DFT results

r2SCAN predicts that ordered Sc$_{0.2}$Al$_{0.8}$N (No. 160) has a magnetic moment of 0.0 μB per atom.
r2SCAN+rVV10 predicts that AlMg$_4$Na (No. 187) has a magnetic moment of 0.0 μB per atom.
HSE06 gives NbBi$_2$AgTe$_2$O$_{10}$ (No. 2) a magnetic moment of 0.0 μB per atom.
r2SCAN+U gives BaMgNi3O8 (R-3m) a magnetic moment of 0.0 μB per atom.
r2SCAN+rVV10 predicts that Cs2Hf6P3Te6 (P-31m) has a magnetic moment of 0.0 μB per atom.
r2SCAN+rVV10 predicts that SrLu2Se4 (Pnma) has a magnetic moment of 0.0 μB per atom.
rev-vdW-DF2 gives Ga$_8$SbBr$_8$Cl$_7$ (No. 5) a magnetic moment of 0.0 μB per atom.
r2SCAN gives Ir$_2$TcW (No. 123) (remark: the magnetic order is undecided) a magnetic moment of 0.1 μB per atom.
r2SCAN+rVV10 predicts that Al$_5$Ir$_8$MgCs$_2$Ge$_2$ (No. 139) has a magnetic moment of 0.0 μB per atom.
r2SCAN gives YBi7O12 (P1) a magnetic moment of 0.0 μB per atom.
r2SCAN+rVV10 predicts that SiB4CP4 (Cm) has a magnetic moment of 0.0 μB per atom.
r2SCAN gives CoFeP$_2$ (No. 11) a magnetic moment of 0.0 μB per atom.
r2SCAN gives Ti$_2$MnO$_6$ (No. 65) a magnetic moment of 0.0 μB per atom.
r2SCAN gives AlBeNi$_3$Si$_5$ (No. 156) a magnetic moment of 0.0 μB per atom.
r2SCAN predicts that Ti$_2$B$_2$O$_7$ (No. 15) has a magnetic moment of 0.0 μB per atom.
r2SCAN predicts that Zn$_2$Ba$_4$O (No. 139) has a magnetic moment of 0.0 μB per atom.
r2SCAN gives B$_9$C$_3$N$_8$ (No. 12) a magnetic moment of 0.0 μB per atom.
r2SCAN gives Na$_2$GeSeS$_2$ (No. 36) a magnetic moment of 0.0 μB per atom.
r2SCAN gives Os$_3$Ce$_2$Li (No. 12) (remark: the magnetic order is undecided) a magnetic moment of 0.2 μB per atom.
r2SCAN gives Ni$_4$NpAs$_2$ (No. 136) a magnetic moment of 0.0 μB per atom.
r2SCAN predicts that GaLu$_3$Ca$_2$Si$_2$O$_{12}$ (No. 142) has a magnetic moment of 0.0 μB per atom.
r2SCAN+rVV10 gives NbSc$_2$CsS$_4$ (No. 13) a magnetic moment of 0.0 μB per atom.
r2SCAN gives Al$_5$Ag$_2$Ti (No. 123) a magnetic moment of 0.0 μB per atom.
r2SCAN predicts that Pd7Se4 (P-43m) has a magnetic moment of 0.0 μB per atom.
r2SCAN+U gives NaNd2FeO6 (P21/c, #14) (remark: 4f moments left out) a magnetic moment of 0.0 μB per atom.
r2SCAN+rVV10 predicts that Hf$_3$Sc$_2$S$_9$ (No. 164) has a magnetic moment of 0.0 μB per atom.
r2SCAN+rVV10 predicts that CdAg$_2$GeSe$_4$ (No. 82) has a magnetic moment of 0.0 μB per atom.
r2SCAN+rVV10 gives BiCs$_5$O$_4$ (No. 12) a magnetic moment of 0.0 μB per atom.
r2SCAN gives HfCe$_2$O$_5$ (No. 15) (remark: the magnetic order is undecided) a magnetic moment of 0.2 μB per atom.
r2SCAN predicts that Ca3In2Te4 (P-3m1) has a magnetic moment of 0.0 μB per atom.
r2SCAN predicts that Pt$_4$HgTe$_3$ (No. 194) has a magnetic moment of 0.0 μB per atom.
HSE06 predicts that Cs$_2$GeTeSe$_2$ (No. 12) has a magnetic moment of 0.0 μB per atom.